According to r²SCAN + SOC, p-type transport in CdAl4As4S [No. 160] has a highest power factor over relaxation time (600 K) of 16 ×10¹⁰ W/(m K² s) and a highest power factor over relaxation time (900 K) of 33 ×10¹⁰ W/(m K² s).
At the r²SCAN + SOC level, p-type transport in In4Sb2S9 [No. 165] (remark: The undoped crystal's own electrons and holes change the coefficient by 10 μV/K or more up to 10¹⁸ per cm³ at 900 K, and the second set's often at heavier doping and lower temperature too. Those values hang on the gap, and on giving electrons and holes the same relaxation time. r2SCAN usually makes a gap too narrow. HSE06 gives these bands a gap of 1.43 eV) shows a highest power factor over relaxation time (300 K) of 21 ×10¹⁰ W/(m K² s), a highest power factor over relaxation time (600 K) of 26 ×10¹⁰ W/(m K² s) and a highest power factor over relaxation time (900 K) of 26 ×10¹⁰ W/(m K² s).
According to HSE06 + SOC, mobile electrons in K5AuAs2 [No. 194] has a highest power factor over relaxation time (300 K) of 2.2 ×10¹⁰ W/(m K² s) and a highest power factor over relaxation time (900 K) of 11 ×10¹⁰ W/(m K² s).
At the r²SCAN + SOC level, holes in HfTe5 [Cmcm] (remark: The undoped crystal's own electrons and holes change the coefficient by 10 μV/K or more up to 10¹⁹ per cm³ at 300 K, up to 10²⁰ at 600 K and up to 10²⁰ at 900 K, and the second set's often at heavier doping and lower temperature too. Those values, of which some even have their sign reversed, hang on the overlap, and on giving electrons and holes the same relaxation time. r2SCAN can close a real gap. HSE06 gives these bands a gap of 0.06 eV) shows a highest power factor over relaxation time (600 K) of 28 ×10¹⁰ W/(m K² s).
According to HSE06 + SOC, p-type transport in CsS3 [No. 2] has a highest power factor over relaxation time (900 K) of 7.6 ×10¹⁰ W/(m K² s).
According to r²SCAN + SOC, p-type transport in W3MoTe8 [No. 187] (remark: The undoped crystal's own electrons and holes change the coefficient by 10 μV/K or more up to 10¹⁸ per cm³ at 600 K and up to 10¹⁹ at 900 K, and the second set's often at heavier doping and lower temperature too. Those values hang on the gap, and on giving electrons and holes the same relaxation time. r2SCAN usually makes a gap too narrow) has a highest power factor over relaxation time (300 K) of 5.4 ×10¹⁰ W/(m K² s), a highest power factor over relaxation time (600 K) of 12 ×10¹⁰ W/(m K² s) and a highest power factor over relaxation time (900 K) of 23 ×10¹⁰ W/(m K² s).
According to r²SCAN + SOC, electrons in CdIn4Sb4Se [R3m] (remark: The undoped crystal's own electrons and holes change the coefficient by 10 μV/K or more up to 10¹⁸ per cm³ at 300 K, up to 10¹⁸ at 600 K and up to 10¹⁹ at 900 K, and the second set's often at heavier doping and lower temperature too. Those values hang on the gap, and on giving electrons and holes the same relaxation time. r2SCAN can close a real gap. HSE06 gives these bands a gap of 0.09 eV) has a highest power factor over relaxation time (600 K) of 3.3 ×10¹⁰ W/(m K² s) and a highest power factor over relaxation time (900 K) of 12 ×10¹⁰ W/(m K² s).
At the HSE06 + SOC level, mobile electrons in Ca3AlN3 [No. 14] shows a highest power factor over relaxation time (300 K) of 8.5 ×10¹⁰ W/(m K² s) and a highest power factor over relaxation time (600 K) of 16 ×10¹⁰ W/(m K² s).
According to r²SCAN + SOC, p-type transport in Ba6Mg7F26 [No. 71] (remark: The holes are so heavy that they may hop rather than move in bands, which the calculation assumes) has a highest power factor over relaxation time (300 K) of 3.8 ×10¹⁰ W/(m K² s), a highest power factor over relaxation time (600 K) of 3.5 ×10¹⁰ W/(m K² s) and a highest power factor over relaxation time (900 K) of 4.0 ×10¹⁰ W/(m K² s).
According to HSE06 + SOC, mobile electrons in orthorhombic iron ditelluride has a highest power factor over relaxation time (300 K) of 31 ×10¹⁰ W/(m K² s), a highest power factor over relaxation time (600 K) of 75 ×10¹⁰ W/(m K² s) and a highest power factor over relaxation time (900 K) of 95 ×10¹⁰ W/(m K² s).
At the HSE06 + SOC level, p-type transport in Ge7Si25 [No. 1] shows a highest power factor over relaxation time (with a coefficient of at least 100 microvolt per K, 300 K) of 12 ×10¹⁰ W/(m K² s).
According to HSE06 + SOC, mobile electrons in WMo2Te4Se2 [No. 156] has a highest power factor over relaxation time (with a coefficient of at least 100 microvolt per K, 300 K) of 5.3 ×10¹⁰ W/(m K² s).
According to r²SCAN + SOC, p-type transport in Sr2YNbO6 (strontium yttrium niobate) [No. 14] (remark: The holes are so heavy that they may hop rather than move in bands, which the calculation assumes) has a highest power factor over relaxation time (900 K) of 27 ×10¹⁰ W/(m K² s).
According to HSE06 + SOC, holes in Sr2SnS3F2 [Pnma] has a highest power factor over relaxation time (300 K) of 8.2 ×10¹⁰ W/(m K² s), a highest power factor over relaxation time (600 K) of 20 ×10¹⁰ W/(m K² s) and a highest power factor over relaxation time (900 K) of 27 ×10¹⁰ W/(m K² s).
According to HSE06 + SOC, mobile electrons in Ba3CaTi2O8 [No. 164] has a highest power factor over relaxation time (with a coefficient of at least 100 microvolt per K, 300 K) of 3.0 ×10¹⁰ W/(m K² s) and a highest power factor over relaxation time (with a coefficient of at least 100 microvolt per K, 600 K) of 8.2 ×10¹⁰ W/(m K² s).
According to r²SCAN + SOC, mobile electrons in Ba3SrCa2W2O12 [No. 1] has a highest power factor over relaxation time (900 K) of 44 ×10¹⁰ W/(m K² s).